Computed values

compound  method  remark  result  expt.
single-layer ZrS₂ supported on RuO₂(110)  r²SCAN+rVV10 with HSE06 band edges  this method failed a lab check: a barrier's change between two contacts, against spectra  n-type Schottky barrier 0.541 eV; p-type Schottky barrier 1.44 eV  -
orthorhombic YGe(010)/cubic NaBr(110) contact  r²SCAN+rVV10 with HSE06 band edges  this method failed a lab check: a barrier's change between two metals on one substrate  n-type Schottky barrier 0.397 eV; p-type Schottky barrier 4.94 eV  -
Pmmn RuB2(001) on P42/mnm GeO2(110)  r²SCAN+rVV10 with HSE06 band edges  this method failed a lab check: a barrier's change between two metals on one substrate  n-type Schottky barrier 0.557 eV; p-type Schottky barrier 3.19 eV  -
cubic LaTe(100)/cubic MgO(100) contact, lattice match 2  r²SCAN+rVV10 with HSE06 band edges  this method failed a lab check: a barrier's change between two metals on one substrate  n-type Schottky barrier 3.04 eV; p-type Schottky barrier 3.66 eV  -
hexagonal NbN(101̄1)/hexagonal MgTe(101̄0) contact  r²SCAN+rVV10 with HSE06 band edges  this method failed a lab check: a barrier's change between two metals on one substrate  n-type Schottky barrier 1.21 eV; p-type Schottky barrier 1.91 eV  -
ErSi on Ge(001)  r²SCAN with HSE06 band edges  this method failed a lab check: a barrier's change between two nitrides or other such compounds on Si or Ge; 4f levels left out  n-type Schottky barrier 0.401 eV; p-type Schottky barrier 0.251 eV  -
tetragonal Ta₂B(101)/cubic Li₂Te(111) contact  r²SCAN+rVV10 with HSE06 band edges  this method failed a lab check: a barrier's change between two metals on one substrate  n-type Schottky barrier 0.577 eV; p-type Schottky barrier 2.34 eV  -
Fd-3m LaPt2(111) on P63mc AlN(11-20)  r²SCAN+rVV10 with HSE06 band edges  this method failed a lab check: a barrier's change between two metals on one substrate  n-type Schottky barrier 2.92 eV; p-type Schottky barrier 2.73 eV  -
tetragonal In(110)/orthorhombic Bi₂S₃(100) contact  r²SCAN+rVV10 with HSE06 band edges  this method failed a lab check: a barrier's change between two metals on one substrate  n-type Schottky barrier -0.270 eV; p-type Schottky barrier 1.90 eV  -
cubic YB₁₂(111)/cubic Na₂Te(111) contact  r²SCAN+rVV10 with HSE06 band edges  this method failed a lab check: a barrier's change between two metals on one substrate  n-type Schottky barrier 2.02 eV; p-type Schottky barrier 0.698 eV  -
RuAl(110)/MgO(001) interface  r²SCAN+rVV10 with HSE06 band edges  -  n-type Schottky barrier 3.31 eV  -
tetragonal Nb₃Si₂(100)/cubic CaO(100) contact  r²SCAN+rVV10 with HSE06 band edges  this method failed a lab check: a barrier's change between two metals on one substrate  n-type Schottky barrier 1.47 eV; p-type Schottky barrier 3.84 eV  -
Rh(001) on CaTiO3(100) (orthorhombic perovskite structure)  r²SCAN+rVV10 with HSE06 band edges  -  n-type Schottky barrier 0.469 eV  -
Rh(111) on Al2O3(0001) (corundum structure)  r²SCAN+rVV10 with HSE06 band edges  -  n-type Schottky barrier 5.54 eV  -
Fm-3m YSb(100) on Fd-3m Ge(110), fit 2  r²SCAN+rVV10 with HSE06 band edges  this method failed a lab check: a barrier's change between two metals on one substrate  n-type Schottky barrier 0.660 eV; p-type Schottky barrier 0.0112 eV  -
cubic DyH₂(110)/cubic ZnS(110) contact  r²SCAN+rVV10 with HSE06 band edges  this method failed a lab check: a barrier's change between two metals on one substrate; 4f levels left out  n-type Schottky barrier 0.949 eV; p-type Schottky barrier 2.45 eV  -
hexagonal MoP(101̄0)/cubic CdO(100) contact  r²SCAN+rVV10 with HSE06 band edges  this method failed a lab check: a barrier's change between two metals on one substrate  n-type Schottky barrier -1.60 eV; p-type Schottky barrier 2.48 eV  -
cubic HfRu(110)/orthorhombic MoO₃(100) contact  r²SCAN+rVV10 with HSE06 band edges  this method failed a lab check: a barrier's change between two metals on one substrate  n-type Schottky barrier 0.221 eV; p-type Schottky barrier 2.98 eV  -
R-3m PdCoO2(01-12) on C2/m Ga2O3(100)  r²SCAN+rVV10 with HSE06 band edges  this method failed a lab check: a barrier's change between two metals on one substrate  n-type Schottky barrier 0.630 eV; p-type Schottky barrier 3.54 eV  PdCoO2 on Ga2O3 (β): Schottky barrier for electrons 1.8 eV (approximate, Schottky diode)
Pt on GaP(100)  r²SCAN with HSE06 band edges  this method failed a lab check: a barrier's change between two contacts on one III–V crystal; this method failed a lab check: a barrier's change between two nitrides or other such compounds on Si or Ge  n-type Schottky barrier 1.29 eV; p-type Schottky barrier 0.939 eV  Pt on GaP: Schottky barrier for electrons 1.45 eV (300 K), Schottky barrier for holes 0.84 eV ((110) face, laterally homogeneous, image-force corrected, I/V)
hexagonal NbN(101̄2)/cubic CaSe(100) contact  r²SCAN+rVV10 with HSE06 band edges  this method failed a lab check: a barrier's change between two metals on one substrate  n-type Schottky barrier 0.945 eV; p-type Schottky barrier 1.90 eV  -
orthorhombic Co₂Si(101)/orthorhombic BiInO₃(100) contact  r²SCAN+rVV10 with HSE06 band edges  this method failed a lab check: a barrier's change between two metals on one substrate  n-type Schottky barrier 1.78 eV; p-type Schottky barrier 2.06 eV  -
amorphous Si0.6Al0.4N1.2 on 4H-SiC  r²SCAN with hybrid band edges  a learned potential made the glass; this method failed a lab check: barrier for electrons  electron tunneling barrier 0.851 eV  -
tetragonal In(001)/orthorhombic LaOS(111) contact  r²SCAN+rVV10 with HSE06 band edges  this method failed a lab check: a barrier's change between two metals on one substrate  n-type Schottky barrier 1.34 eV; p-type Schottky barrier 1.17 eV  -